Computed values

We ran r²SCAN+rVV10 on ordered Sr0.75Ca0.25Se (Cmmm) and found that its gravimetric heat capacity at constant volume (298 K) is 0.312 J/(g K).